Within PBE0-D3(BJ)/SMD//B3LYP-D4, aqueous-phase Ge–O bond scission in the cluster model Ge(GeH<sub>3</sub>)<sub>2</sub>(OH)–OGeH<sub>3</sub> of native GeOx, etchant HF (explicit solvation by 3 further H2O, 1 mol dm⁻³ etchant, associative mechanism as an alternative to the lowest route found) (remark: this method missed its lab check) is found to have a Gibbs energy barrier at 25 °C (largest rise from the reactants or any minimum reached first) of 56.8 kJ/mol. Within r²SCAN-D4/SMD//B3LYP-D4, the aqueous cleavage of the Si-H bond of Si(SiH3)3-H (a cluster model of silicon) by water (6 further explicit waters, in pure water, an alternative to the lowest path found, associative path) (remark: this method missed its lab check) is found to have a Gibbs energy barrier at 25 °C (largest rise from the reactants or any minimum reached first) of 130.8 kJ/mol. Si-Br scission by HF<sub>2</sub>⁻ (aq., Si(SiH<sub>3</sub>)<sub>3</sub>-Br cluster for post-halogen-etch Si) (3 additional explicit water molecules, 1 M etchant, associative mechanism) was studied in PBE0-D3(BJ)/SMD//B3LYP-D4 (remark: this method missed its lab check; rough, as its top isn't a saddle), where its Gibbs energy barrier at 25 °C (largest rise from the reactants or any minimum reached first) equals 27.4 kJ/mol and its log10 of the Eyring rate per bond in s⁻¹ (25 °C, 1 mol/L of etchant) equals 8.0. Within r²SCAN-D4/SMD//B3LYP-D4, the aqueous cleavage of the Si-N bond of SiF3-NHCH3 (a cluster model of SiCN) by OH⁻ (3 further explicit waters, etchant at 1 mol/L, associative path) (remark: this method missed its lab check; ωB97M-V's Si-N barriers are far below those from measured etch rates) is found to have a Gibbs energy barrier at 25 °C (largest rise from the reactants or any minimum reached first) of 33.4 kJ/mol and a log10 of the Eyring rate per bond in s⁻¹ (25 °C, 1 mol/L of etchant) of 6.9. Within r²SCAN-D4/SMD//B3LYP-D4, the wet-etch step in which HF in water breaks the In-P bond of the InP cluster model In(OH)<sub>2</sub>(H<sub>2</sub>O)-PH<sub>2</sub> (6 additional explicit water molecules, 1 M etchant, pathway in which the metal first binds the incoming group) (remark: this method missed its lab check; the metal has fewer neighbors than in many solids, so may react far more easily than its film; the metal may hold too few waters; ωB97M-V's barriers on metals are below measured ones) is found to have a Gibbs energy barrier at 25 °C (largest rise from the reactants or any minimum reached first, even off the path) of 77.3 kJ/mol and a log10 of the Eyring rate per bond in s⁻¹ (25 °C, 1 mol/L of etchant) of -0.8. Within r²SCAN-D4/SMD//B3LYP-D4, the cleavage of the Si–O bond in Si(OH)<sub>3</sub>-OH by aqueous HF<sub>2</sub>⁻ (6 additional explicit water molecules, 1 M etchant, associative mechanism) (remark: this method missed its lab check) is found to have a Gibbs energy barrier at 25 °C (largest rise from the reactants or any minimum reached first) of 45.3 kJ/mol and a log10 of the Eyring rate per bond in s⁻¹ (25 °C, 1 mol/L of etchant) of 4.9. hydrated F⁻ and NH<sub>4</sub>⁺ cleaving the Ge-Ge bond of GeH<sub>2</sub>(OH)-GeH<sub>3</sub>, a cluster model of Ge (3 additional explicit water molecules, 1 M preassociated etchant, associative pathway) was studied in LC-ωPBE-D3(BJ)/SMD//B3LYP-D4 (remark: this method missed its lab check; ωB97M-V's barriers for Ge and SiGe are far above those from measured etch rates), where its Gibbs energy barrier at 25 °C (largest rise from the reactants or any minimum reached first) equals 136.7 kJ/mol and its log10 of the Eyring rate per bond in s⁻¹ (25 °C, 1 mol/L of preassociated etchant) equals -11.2. aqueous-phase Si–C scission by NH<sub>2</sub>O⁻ in the Si(OH)<sub>2</sub>F-CH<sub>2</sub>SiH<sub>3</sub> cluster model of SiC or SiCO (3 further explicit waters, etchant at 1 mol/L, a second alternative to the lowest path found, direct path with no adduct) was studied in ωB97M-V/SMD//B3LYP-D4 (remark: this method missed its lab check), where its Gibbs energy barrier at 25 °C (largest rise from the reactants or any minimum reached first) equals 146.8 kJ/mol. Within PBE0-D3(BJ)/SMD//B3LYP-D4, the aqueous cleavage of the Si-O bond of Si(CH3)(OH)2-OSiH3 (a cluster model of a low-k organosilicate) by HF2⁻ (6 further explicit waters, etchant at 1 mol/L, associative path) (remark: this method missed its lab check) is found to have a Gibbs energy barrier at 25 °C (largest rise from the reactants or any minimum reached first) of 62.3 kJ/mol and a log10 of the Eyring rate per bond in s⁻¹ (25 °C, 1 mol/L of etchant) of 1.9. Si–N bond scission by NH<sub>4</sub>⁺/HF<sub>2</sub>⁻ in water for the Si(NHSiH<sub>3</sub>)(OH)<sub>2</sub>-NHSiH<sub>3</sub> cluster model of silicon nitride (3 additional explicit water molecules, 1 M preassociated etchant, alternative associative pathway, not the lowest path found) was studied in LC-ωPBE-D3(BJ)/SMD//B3LYP-D4 (remark: this method missed its lab check; ωB97M-V's Si-N barriers are far below those from measured etch rates), where its Gibbs energy barrier at 25 °C (largest rise from the reactants or any minimum reached first) equals 50.6 kJ/mol. Si-O bond breaking in Si(OH)<sub>3</sub>-OSi(CH<sub>3</sub>)<sub>3</sub> by acid hydrolysis with aqueous H<sub>3</sub>O⁺, as a cluster model of a silylated oxide or low-k film (3 additional explicit water molecules, 1 M etchant, associative mechanism) was studied in ωB97M-V/C-PCM//B3LYP-D4 (remark: this method missed its lab check; probably too high, as the hydronium must stay beside the bond), where its Gibbs energy barrier at 25 °C (largest rise from the reactants or any minimum reached first) equals 89.6 kJ/mol and its log10 of the Eyring rate per bond in s⁻¹ (25 °C, 1 mol/L of etchant) equals -2.9. aq. H<sub>2</sub>O<sub>2</sub> oxidation of Ge(OH)F<sub>2</sub>-SiH<sub>3</sub> (Ge-Si bond, SiGe cluster model) (1 M etchant, +3 explicit H2O, multi-step oxidation) was studied in PBE0-D3(BJ)/SMD//B3LYP-D4 (remark: this method missed its lab check; ωB97M-V's barriers for Ge and SiGe are far above those from measured etch rates), where its Gibbs energy barrier at 25 °C (largest rise from the reactants or any minimum reached first) equals 67.5 kJ/mol and its log10 of the Eyring rate per bond in s⁻¹ (25 °C, 1 mol/L of etchant) equals 1.0. Within ωB97M-V/C-PCM//B3LYP-D4, the aqueous-phase hydrolysis of the Si-O linkage by water in the SiH<sub>2</sub>(GeH<sub>3</sub>)-OH cluster representing SiGe (competing direct path, no adduct formed, not the lowest path found, 3 extra explicit waters, pure water) (remark: this method missed its lab check) is found to have a Gibbs energy barrier at 25 °C (largest rise from the reactants or any minimum reached first) of 98.8 kJ/mol. Within LC-ωPBE-D3(BJ)/SMD//B3LYP-D4, aq. H<sub>2</sub>O<sub>2</sub> oxidation of In(OH)<sub>2</sub>(H<sub>2</sub>O)-AsH<sub>2</sub> (In-As bond, InAs cluster model) (1 M etchant, +4 explicit H2O, multi-step oxidation) (remark: this method missed its lab check; B3LYP-D4 and ωB97M-V disagree, so the saddle may be misplaced; the metal has fewer neighbors than in many solids, so may react far more easily than its film; the metal may hold too few waters; ωB97M-V's barriers on metals are below measured ones) is found to have a Gibbs energy barrier at 25 °C (largest rise from the reactants or any minimum reached first) of 139.8 kJ/mol and a log10 of the Eyring rate per bond in s⁻¹ (25 °C, 1 mol/L of etchant) of -11.7. the aqueous cleavage of the Si-H bond of SiH(NH2)2-H (a cluster model of hydrogen-rich nitride or polysilazane) by HF2⁻ (3 further explicit waters, etchant at 1 mol/L, associative path) was studied in ωB97M-V/SMD//B3LYP-D4 (remark: this method missed its lab check; probably overstates the barrier, as another protonated group would leave first), where its Gibbs energy barrier at 25 °C (largest rise from the reactants or any minimum reached first) equals 88.3 kJ/mol, its log10 of the Eyring rate per bond in s⁻¹ (25 °C, 1 mol/L of etchant) equals -2.7 and its log10 of the second-order Eyring rate constant per bond in L mol⁻¹ s⁻¹ (25 °C, dilute limit) equals 5.3. Within LC-ωPBE-D3(BJ)/SMD//B3LYP-D4, aqueous-phase scission of the titanium–oxygen bond in Ti(OH)F<sub>2</sub>-OTi(OH)<sub>3</sub> (a molecular model for TiO<sub>2</sub>) by the HF<sub>2</sub>⁻ ion (3 additional explicit water molecules, 1 M etchant, pathway in which the metal first binds the incoming group) (remark: this method missed its lab check; the metal has fewer neighbors than in many solids, so may react far more easily than its film; the metal may hold too few waters; ωB97M-V's barriers on metals are below measured ones; forms with a further bridge, which can be much lower, were left out) is found to have a Gibbs energy barrier at 25 °C (largest rise from the reactants or any minimum reached first) of 59.6 kJ/mol and a log10 of the Eyring rate per bond in s⁻¹ (25 °C, 1 mol/L of etchant) of 2.4. Within r²SCAN-D4/SMD//B3LYP-D4, the aqueous cleavage of the Ti-O bond of Ti(OH)3-OTi(OH)3 (a cluster model of TiO2) by H3PO4 (4 further explicit waters, etchant at 1 mol/L, a path on which the metal first binds the new group) (remark: this method missed its lab check; a lower path may exist; the metal has fewer neighbors than in many solids, so may react far more easily than its film; the metal may hold too few waters; ωB97M-V's barriers on metals are below measured ones; forms with a further bridge, which can be much lower, were left out) is found to have a Gibbs energy barrier at 25 °C (largest rise from the reactants or any minimum reached first) of 50.3 kJ/mol and a log10 of the Eyring rate per bond in s⁻¹ (25 °C, 1 mol/L of etchant) of 4.0. the reaction of the F⁻ ion with Si(SiH<sub>3</sub>)<sub>3</sub>-H (a cluster model of Si) in water that breaks the Si-H bond (2 additional explicit water molecules, 1 M etchant, associative mechanism) was studied in DLPNO-CCSD(T)/CBS//B3LYP-D4 plus ωB97M-V/SMD solvation (remark: this method missed its lab check), where its Gibbs energy barrier at 25 °C (largest rise from the reactants or any minimum reached first) equals 109.2 kJ/mol and its log10 of the Eyring rate per bond in s⁻¹ (25 °C, 1 mol/L of etchant) equals -6.3. Within r²SCAN-D4/SMD//B3LYP-D4, the Ti(OSiH<sub>3</sub>)<sub>2</sub>(OH)-OSiH<sub>3</sub> + HF<sub>2</sub>⁻ reaction in water (Ti–O bond breaking, Ti silicate cluster model) (3 additional explicit water molecules, 1 M etchant, pathway in which the metal first binds the incoming group) (remark: this method missed its lab check; rough, as its top isn't a saddle; the metal has fewer neighbors than in many solids, so may react far more easily than its film; the metal may hold too few waters; ωB97M-V's barriers on metals are below measured ones; forms with a further bridge, which can be much lower, were left out) is found to have a Gibbs energy barrier at 25 °C (largest rise from the reactants or any minimum reached first) of 43.3 kJ/mol and a log10 of the Eyring rate per bond in s⁻¹ (25 °C, 1 mol/L of etchant) of 5.2. Si–O bond rupture in Si(OH)<sub>3</sub>-OH on reaction with H<sub>3</sub>PO<sub>4</sub> in aqueous medium (no added explicit water, 1 mol L⁻¹ etchant, alternative associative mechanism to the lowest-lying path found) was studied in DLPNO-CCSD(T)/CBS//B3LYP-D4 plus ωB97M-V/SMD solvation (remark: this method missed its lab check), where its Gibbs energy barrier at 25 °C (largest rise from the reactants or any minimum reached first) equals 65.4 kJ/mol. Within r²SCAN-D4/SMD//B3LYP-D4, the wet-etch step in which HF in water breaks the Si-O bond of the SiO<sub>2</sub> cluster model SiF<sub>3</sub>-OSi(OH)<sub>3</sub> (A-type (associative) path, +1 explicit H2O, 1 M etchant) (remark: this method missed its lab check; rough, as its top isn't a saddle) is found to have a Gibbs energy barrier at 25 °C (largest rise from the reactants or any minimum reached first) of 33.8 kJ/mol and a log10 of the Eyring rate per bond in s⁻¹ (25 °C, 1 mol/L of etchant) of 6.9. Within r²SCAN-D4/SMD//B3LYP-D4, the aqueous cleavage of the Si-Ge bond of SiH2(GeH3)-GeH3 (a cluster model of SiGe) by OH⁻ (2 further explicit waters, etchant at 1 mol/L, associative path) (remark: this method missed its lab check; ωB97M-V's barriers for Ge and SiGe are far above those from measured etch rates) is found to have a Gibbs energy barrier at 25 °C (largest rise from the reactants or any minimum reached first) of 42.2 kJ/mol and a log10 of the Eyring rate per bond in s⁻¹ (25 °C, 1 mol/L of etchant) of 5.4. the aqueous cleavage of the Si-O bond of Si(OH)3-OSi(OH)3 (a cluster model of SiO2) by H3PO4 (1 further explicit water, etchant at 1 mol/L, a second alternative to the lowest path found, associative path) was studied in LC-ωPBE-D3(BJ)/SMD//B3LYP-D4 (remark: this method missed its lab check), where its Gibbs energy barrier at 25 °C (largest rise from the reactants or any minimum reached first) equals 77.2 kJ/mol. Within LC-ωPBE-D3(BJ)/SMD//B3LYP-D4, the aqueous oxidation of the Si-H bond of Si(SiH3)(OH)2-H (a cluster model of silicon) by H2O2 with F⁻ (3 further explicit waters, etchant at 1 mol/L, its parts already together, an alternative to the lowest path found, multistep oxidation) (remark: this method missed its lab check) is found to have a Gibbs energy barrier at 25 °C (largest rise from the reactants or any minimum reached first) of 132.0 kJ/mol.